First-principles data

With r²SCAN+rVV10, we obtain for Mo(CO)₆ on aminated m-HfO₂(001) (3.8 bridging NH₂ and 3.8 bridging OH per nm²) (coverage 0.95 per nm², intact) (remark: the surface is metastable, as it has a lower form) a shortest O-Hf bond length between adsorbate and surface of 3.02 Å.